Within rev-vdW-DF2, Mo(cyclo[C(CHCH3)CHCHCHCH])(EtCp) adsorbed on Mo(110) (remark: this method missed its lab check) is found to have a formation energy (against Mo(s), CH4(g) and H2(g)) of 10.29 eV.

An In atom (bonded to 5 O; to 6 O without the defect; 3.85 Å from the defect) at interstitial H (charge -1; as a hydroxyl; nearest metals Zn at 2.5 Å, In at 2.6 Å, In at 2.8 Å, In at 2.9 Å and In at 2.9 Å) in amorphous In-Zn mixed oxide with a molar In-to-Zn ratio of 5:1 was studied in LAK on r2SCAN geometries (remark: such values missed their lab check, which had only other elements; a learned potential made the glass; it may ionize in a larger cell; metals trap two of the electrons, and in HSE06 such forms are almost never as stable as charge +1; includes a lasting rearrangement of the glass), where its quadrupole coupling C_Q of ¹¹⁵In equals -128 MHz.

Within scalar-relativistic LDA, a pair of neutral Mg and Sn atoms in vacuum (collision: head-on, energy: CM frame, electronic state: lowest found) (remark: not checked against measurements) is found to have a distance of closest approach (at 1 eV) of 2.023 Å, a distance of closest approach (at 3 eV) of 1.868 Å, a distance of closest approach (at 10 eV) of 1.595 Å, a distance of closest approach (at 30 eV) of 1.298 Å, a distance of closest approach (at 100 eV) of 1.005 Å and a distance of closest approach (at 300 eV) of 0.767 Å.

the gas-phase DEA channel HOCH$_2$CH$_2$OH + e⁻ → CH$_2$CH$_2$OH⁻ + OH (parent molecule: ethylene glycol) was studied in PBE0-D3(BJ)//ωB97X-D3(BJ) (remark: not checked against measurements), where its thermochemical threshold energy at 0 K equals 3.42 eV.

Within DFT-r2SCAN, interstitial Al in alpha-quartz GeO2 [P3121] is found to have a distance from the Al atom to its nearest neighbour, O (charge +3) of 1.84 Å and a distance from the Al atom to its nearest neighbour, O (charge +1) of 1.70 Å.

Within HSE06 ΔSCF, a Si atom (bonded to 1 H at 1.74 Å and 4 C at 1.90 to 2.00 Å; bonded to the added H; 3.1 Å into the 4H-SiC from the interface at the Si face (0001) of 4H-SiC) at interstitial H (charge -1; 2.5 Å into the 4H-SiC from the interface at the Si face (0001) of 4H-SiC) in a stack of nitrided SiO$_2$/4H-SiC (polar faces) (remark: atoms' shifts narrowly missed their lab check; one small model of the interface; the frozen core made Si's shifts 12% too large in test molecules) is found to have a core-level Si 2p binding-energy shift (relative to the same atom without the defect) of -0.61 eV.

the gas-phase DEA channel BF$_3$(OH$_2$) + e⁻ → BF$_3$⁻ + H$_2$O was studied in PBE0-D3(BJ)//ωB97X-D3(BJ) (remark: not checked against measurements), where its thermochemical threshold energy at 0 K equals 0.76 eV.

a molecule of H$_3$NSO$_3$ in an aqueous environment (singlet, protonated at amide N; ligand, in any protonation state: sulfamate) was studied in ωB97M-V/SMD//B3LYP-D4 with 12 explicit outer waters, where its mean total intrinsic atomic orbital charge on the outer waters equals 0.10 e.

Within PBE0-D3(BJ) on r2SCAN+rVV10 geometries, one Kr atom in amorphous SiO$_2$ (densified) (single-cell bottleneck in a ring containing 8 silicon and 8 oxygen atoms, center-to-nearest-atom distance 1.69 Å in the pristine glass, closest approach 2.60 Å between Kr and O) (remark: not checked against measurements; the glass is a bond-switching model) is found to have a barrier to permeation (highest point of the easiest path through the glass, relative to the free gas) of 2.79 eV and a barrier to diffusion (highest point of the easiest path through the glass, relative to the lowest site) of 2.80 eV.

An ordered monolayer of the thiol C8H18S (R-SH → RS* + ½ H2, R = octyl) on bare Ta(110) (3.72 molecules per nm², 2 per cell) was studied in rev-vdW-DF2, where its number of gauche bonds in the tails equals 0 per cell, its mean number of bonds to the surface equals 4 per molecule and its mean bond length from the molecule's S to the surface's Ta equals 2.59 Å.

Within binary-encounter-Bethe (BEB) theory on Hartree-Fock orbitals with an ωB97M-V threshold, gaseous Mg(CF3)Cl (name: chloro(trifluoromethyl)magnesium) (remark: not checked against measurements) is found to have an electron-impact ionization rate coefficient (Maxwellian electrons, kT = 2 eV) of 1.1e-16 m³/s, an electron-impact ionization rate coefficient (Maxwellian electrons, kT = 3 eV) of 1.2e-15 m³/s, an electron-impact ionization rate coefficient (Maxwellian electrons, kT = 5 eV) of 9.1e-15 m³/s and an electron-impact ionization rate coefficient (Maxwellian electrons, kT = 10 eV) of 5.4e-14 m³/s.

An O atom (bonded to 2 Ga and 1 Zn; 3.22 Å from the defect) at interstitial H (charge +1; as a hydroxyl; nearest metals Zn at 2.3 Å, Zn at 2.4 Å, Zn at 2.5 Å, Zn at 2.8 Å and Zn at 3.2 Å) in amorphous Ga-Zn mixed oxide with a molar Ga-to-Zn ratio of 1:1 was studied in LAK on r2SCAN geometries (remark: such values missed their lab check; a learned potential made the glass), where its quadrupole coupling C_Q of ¹⁷O equals 4.24 MHz.